DFT results

ordered Hf0.5Zr0.5O2 (space group Pc), Sb-for-Hf substitution (SbHf), polar orthorhombic phase, Hf and Zr in alternate (001) planes, charge 0, spin 1/2, about C1 symmetry, nucleus: O with 2 Zr at 2.11 to 2.23 Å, 1 Hf at 2.19 Å and 1 Sb at 2.33 Å, 2.33 Å from the atom with the most spin
functional: hybrid DFT (HSE06)
remark: this charge is never the stable one
net p spin on the atom (in its PAW sphere): 0.072 electrons

breaking of the silicon-oxygen (Si-O) bond of Si(CF3)(OH)2-OSiH3, a cluster model of a low-k film or a silane monolayer, by HF plus H3O⁺ in water, 3 more waters included explicitly, 1 mol dm⁻³ etchant with its components already associated, proceeds associatively
functional: ωB97M-V/SMD//B3LYP-D4
remark: this method missed its lab check
electronic energy of the product complex relative to the separated reactants: -54.5 kJ/mol

H-covered AlN(0001)-2×2 with N adatoms, reaction GeH4(g) + H* → GeH3* + H2(g) (exchange with a surface group; the molecule's H atom bonds to the surface group's H atom, and the rest of the molecule stays on the surface) at a surface N adatom, 1.00 nm² cell
functional: RPBE//r2SCAN+rVV10
remark: not checked against measurements
activation barrier (from the adsorbed state): 2.90 eV
transition-state energy (relative to the separated reactants): 3.00 eV
overall barrier (largest rise from any state to a later one, desorption included): 3.00 eV

MgO (space group Fm-3m), Ag on Mg's site, charge 0, spin 1/2, about D4h symmetry, nucleus: Ag with 6 O at 2.14 to 2.26 Å, part of the defect and with the most spin
functional: r2SCAN on HSE06 geometries
net spin on the atom (in its Voronoi cell): 0.463 electrons